DFT results

1. reaction MoH2Cp2* → MoH2(Cp)* + (Cp)* on Mo/Si-terminated tetragonal MoSi2(110): harmonic transition-state theory on r2SCAN+rVV10//rev-vdW-DF2 (remark: the same calculation in rev-vdW-DF2 missed its lab check on barriers) log10 of the forward rate constant in s⁻¹ (200 °C) 9.6, log10 of the forward rate constant in s⁻¹ (300 °C) 10.2, log10 of the forward rate constant in s⁻¹ (400 °C) 10.6, log10 of the backward rate constant in s⁻¹ (300 °C, per site at unit coverages) 8.1, log10 of the reaction probability per collision from the gas (300 °C) 0.0
2. clean p(2×2)-reconstructed Si0.5Ge0.5(100) surface with asymmetric dimers, surface Ge atom (bonded to Si and Ge, and to F and N of the adsorbate; 0.4 Å below the adsorbate-free surface's top heavy atom) beside reacted NF3 (split into FN (on Ge and Si), F (on Si) and F (on Ge)), adsorbate coverage of 0.82 per nm²: r2SCAN+rVV10 (remark: one random arrangement of the alloy; other products may be lower) bond length Ge-Si 2.40 Å, bond length Ge-Ge 2.45 Å, bond length Ge-F (to the adsorbate) 1.75 Å, bond length Ge-N (to the adsorbate) 1.88 Å